Computed values

* GaRu4Zr3 in R-3m, substitutional tin impurity at the gallium site, 1/4 substitution: HSE06 density of states within about 0.4 eV of the Fermi energy 0.290 states/eV per atom
* Sc3TaCo4 in P4/mmm: PBEsol (remark: doubtful) density of states within about 0.4 eV of the Fermi energy 0.729 states/eV per atom
* Mn6MoTi5 in Immm: LDA density of states within about 0.4 eV of the Fermi energy 0.931 states/eV per atom
* TaHfS2Se2 in P-3m1, substitutional iodine impurity at the selenium site, 1/8 substitution: rev-vdW-DF2 density of states within about 0.4 eV of the Fermi energy 0.335 states/eV per atom
* Ru7IrSi8 in Fmmm, neutral Ir-on-Si antisite (next to 1 Ir, 7 Ru and 6 Si), 32-atom cell: PBEsol (remark: doubtful) density of states within about 0.4 eV of the Fermi energy 0.405 states/eV per atom
* NbZr4N4 in I4/m: PBEsol density of states within about 0.4 eV of the Fermi energy 0.352 states/eV per atom
* Ca2LaAlN in P4/mmm: LDA density of states within about 0.4 eV of the Fermi energy 0.814 states/eV per atom
* Au3PdLa2Ge4 in P4mm, substitutional silver impurity at the gold site (5-fold site), 1/12 substitution: PBEsol density of states within about 0.4 eV of the Fermi energy 0.388 states/eV per atom
* Ni5CoFe2 in Pbam, neutral nickel-on-cobalt antisite defect, calculated in a cell of 32 atoms: PBEsol density of states within about 0.4 eV of the Fermi energy 0.815 states/eV per atom, degree of spin polarisation around EF -53.45 %, net spin magnetic moment per cell 40.2 μB, maximum local spin moment 2.829 μB
* AuPdZr4 in P4/mmm: HISS density of states within about 0.4 eV of the Fermi energy 0.462 states/eV per atom
* TaMoS4 in P-6m2, neutral Mo vacancy, 24-atom cell: r2SCAN+D3(BJ) density of states within about 0.4 eV of the Fermi energy 0.653 states/eV per atom
* W2Mo4SrS8 in P-1: r2SCAN (remark: doubtful: the cells may differ in a second way, such as a distortion that only some of them made, so their differences needn't come from the stated change) density of states within about 0.4 eV of the Fermi energy 0.417 states/eV per atom, energy relative to the composition-weighted average of SrMo6S8 and SrW6S8 in their R-3 forms -13.85 meV atom⁻¹
* VNb2Ta4 in P21/m: PBEsol density of states within about 0.4 eV of the Fermi energy 1.384 states/eV per atom, energy relative to the composition-weighted average of Ta4Nb3 and Ta4V3 in their R-3m forms 15.28 meV atom⁻¹
* ScHf2Fe9 in R-3m: r2SCAN+rVV10 density of states within about 0.4 eV of the Fermi energy 0.533 states/eV per atom, degree of spin polarisation around EF -27.44 %, maximum local spin moment 2.670 μB
* CuCaF6 in R-3, neutral calcium vacancy, calculated in a cell of 32 atoms: LDA (remark: doubtful: the run may have ended in a false, metastable or unconverged electronic or spin state) density of states within about 0.4 eV of the Fermi energy 0.618 states/eV per atom, degree of spin polarisation around EF 9.53 %, net spin magnetic moment per cell 0.907 μB, maximum local spin moment 0.451 μB
* CoFe6Si in P4/mmm, substitutional aluminum impurity at the silicon site, 1/4 substitution: r2SCAN density of states within about 0.4 eV of the Fermi energy 0.552 states/eV per atom, degree of spin polarisation around EF -41.64 %, net spin magnetic moment per cell 69.71 μB, maximum local spin moment 2.767 μB
* U2Cu4As5 in I4/mmm: r2SCAN density of states within about 0.4 eV of the Fermi energy 0.602 states/eV per atom, degree of spin polarisation around EF 56.32 %, maximum local spin moment 2.081 μB
* Al3Pt5 in Pbam, substitutional cobalt impurity at the platinum site (next to 5 Al and 7 Pt), 1/20 substitution: mTASK density of states within about 0.4 eV of the Fermi energy 0.258 states/eV per atom
* Al2PAs in P-6m2, substitutional sulfur impurity at the arsenic site, 1/9 substitution: r2SCAN (remark: doubtful) density of states within about 0.4 eV of the Fermi energy 0.087 states/eV per atom
* Al3Pd2La in P6/mmm, substitutional indium impurity at the aluminum site, 16.7% In doping: r2SCAN density of states within about 0.4 eV of the Fermi energy 0.445 states/eV per atom
* Nb11Hf in C2/m, neutral hafnium-on-niobium antisite defect (site 2 of 5), calculated in a cell of 36 atoms: r2SCAN+SOC density of states within about 0.4 eV of the Fermi energy 1.339 states/eV per atom
* Sn2Au3Sb2 in C2/m: HSE06 density of states within about 0.4 eV of the Fermi energy 0.357 states/eV per atom
* Cr2Ti6C3N5 in P1, neutral titanium vacancy (site 1 of 6), calculated in a cell of 32 atoms: r2SCAN density of states within about 0.4 eV of the Fermi energy 0.225 states/eV per atom, degree of spin polarisation around EF 14.36 %, net spin magnetic moment per cell 10.26 μB, maximum local spin moment 2.339 μB
* RhNb8 in I4/mmm, neutral niobium vacancy (next to 13 Nb and 1 Rh), calculated in a cell of 27 atoms: HSE12s density of states within about 0.4 eV of the Fermi energy 0.755 states/eV per atom
* Nb2WTi2C5 in R3m: r2SCAN+SOC density of states within about 0.4 eV of the Fermi energy 0.311 states/eV per atom
* CrMoV2 in Fm-3m, neutral vanadium vacancy, calculated in a cell of 32 atoms: HSE06 density of states within about 0.4 eV of the Fermi energy 0.685 states/eV per atom
* Co3VZr2 in R-3m, neutral zirconium vacancy, calculated in a cell of 24 atoms: MS-PBEl density of states within about 0.4 eV of the Fermi energy 0.823 states/eV per atom
* Y3Ag3Si2Ge in P-62m: LAK density of states within about 0.4 eV of the Fermi energy 0.153 states/eV per atom
* BiSn2In2Sb in Pm: r2SCAN density of states within about 0.4 eV of the Fermi energy 0.400 states/eV per atom, energy relative to the composition-weighted average of InSnSb and InSnBi in their P3m1 forms 2.581 meV atom⁻¹
* Hf4IrCo3 in R-3m, neutral Co vacancy (site 1 of 2), 32-atom cell: r2SCAN density of states within about 0.4 eV of the Fermi energy 0.447 states/eV per atom, degree of spin polarisation around EF 59.98 %, net spin magnetic moment per cell 12.21 μB, maximum local spin moment 1.581 μB
* ZnAl5Y4 in Amm2: HSE06 density of states within about 0.4 eV of the Fermi energy 0.556 states/eV per atom
* LaScAl2 in Fm-3m, neutral Sc-on-La antisite, 64-atom cell: PBEsol density of states within about 0.4 eV of the Fermi energy 0.526 states/eV per atom